{"compound": "Si monovacancy near the interface between Si2N2O and Si(001)", "system": "Si side of interface 2, 3.5 Å in, site bound to 4 Si", "method": "DFT-HSE06", "remark": "one site in one model; its rebonding leaves an atom further out short of a bond; this method missed its lab check", "isotropic Si-29 hyperfine coupling constant of the atom with the largest spin density, charge state +1 [MHz]": -210.1}
{"compound": "oxygen vacancy with an added hydrogen atom near the interface of SiO2 deposited on the polar faces of Al0.25Ga0.75N", "system": "1.0 Å into amorphous SiO2 from interface 1 (metal-polar Al0.25Ga0.75N(0001)/SiO2)", "method": "DFT-HSE06", "remark": "one site in one model; this method missed its lab check", "isotropic Si-29 hyperfine coupling constant of the atom with the largest spin density, charge state 0 [MHz]": -1220.8}
{"compound": "near-interface V_O–F defect in the m-HfO2(001)/a-SiO2 stack", "system": "z = 6.2 Å into amorphous SiO2, with z = 0 at interface 1", "method": "DFT-HSE06", "remark": "one site in one model; this method missed its lab check", "isotropic Si-29 hyperfine coupling constant of the atom with the largest spin density, charge state 0 [MHz]": -1148.6}
{"compound": "B interstitial near the SiO2/Si(001) interface (model 2)", "system": "0.6 Å into the Si from interface 1, bonded to 2 O + 1 Si at charge +1, bonded to 2 O + 1 Si at charge -1", "method": "DFT-HSE06", "remark": "one site in one model; this method missed its lab check", "isotropic Si-29 hyperfine coupling constant of the atom with the largest spin density, charge state 0 [MHz]": -306.3}
{"compound": "Si vacancy near the interface of nitrided SiO2 on Si0.75Ge0.25(110) strained to Si", "system": "Si0.75Ge0.25 side of interface 1, d = 2.7 Å, NN = 2 Ge + 2 Si", "method": "DFT-HSE06", "remark": "one site in one model; its rebonding leaves an atom further out short of a bond; this method missed its lab check", "isotropic Si-29 hyperfine coupling constant of the atom with the largest spin density, charge state +1 [MHz]": -268.6}
{"compound": "N on Si's site near the interface of pseudomorphic Si0.75Ge0.25 on Si(001)", "system": "Si side of interface 1, 2.4 Å in, site bound to 4 Si", "method": "DFT-HSE06", "remark": "one site in one model; this method missed its lab check", "isotropic Si-29 hyperfine coupling constant of the atom with the largest spin density, charge state 0 [MHz]": -244.3}
{"compound": "Ge vacancy near the SiO2/strained Si0.5Ge0.5(001) interface (in-plane lattice parameter of Si)", "system": "Si0.5Ge0.5 side of interface 2, d = 6.2 Å, NN = 2 Ge + 2 Si", "method": "DFT-HSE06", "remark": "one site in one model; this method missed its lab check", "isotropic Si-29 hyperfine coupling constant of the atom with the largest spin density, charge state +1 [MHz]": -285.5}
{"compound": "an O vacancy near the interface of SiO2 on the polar faces of 4H-SiC (model 3)", "system": "0.8 Å into the amorphous SiO2 from interface 1, the Si face, (0001), of 4H-SiC against SiO2, at a site bonded to 2 Si", "method": "DFT-HSE06", "remark": "one site in one model; this method missed its lab check", "isotropic Si-29 hyperfine coupling constant of the atom with the largest spin density, charge state +1 [MHz]": -1228.5}
{"compound": "V_O near the SiO2/GaN(1-100) interface", "system": "z = 4.5 Å into a-SiO2 (z = 0 at interface 1), bonding neighbors: 2 Si", "method": "DFT-HSE06", "remark": "one site in one model; this method missed its lab check", "isotropic Si-29 hyperfine coupling constant of the atom with the largest spin density, charge state +1 [MHz]": -244.5}
{"compound": "interstitial Si near the interface of Si4O5N2 on Si(001)", "system": "1.6 Å into the Si from interface 1, bonded to 1 N + 1 O + 1 Si at charge +2, bonded to 2 Si at charge -1", "method": "DFT-HSE06", "remark": "one site in one model; its depth differs with its charge; this method missed its lab check", "isotropic Si-29 hyperfine coupling constant of the atom with the largest spin density, charge state -1 [MHz]": 3.4}
{"compound": "Ge vacancy near the interface between SiO2 and relaxed Si0.25Ge0.75(001)", "system": "Si0.25Ge0.75 side of interface 2, d = 9.0 Å, NN = 3 Ge + 1 Si", "method": "DFT-HSE06", "remark": "one site in one model; this method missed its lab check", "isotropic Si-29 hyperfine coupling constant of the atom with the largest spin density, charge state -3 [MHz]": -423.2}
{"compound": "near-interfacial V_O in an amorphous La2O3/SiO2 bilayer, both layers amorphous", "system": "z = 3.3 Å into a-SiO2 (z = 0 at interface 1), bonding neighbors: 2 Si", "method": "DFT-HSE06", "remark": "one site in one model; this method missed its lab check", "isotropic Si-29 hyperfine coupling constant of the atom with the largest spin density, charge state +1 [MHz]": -1107.3}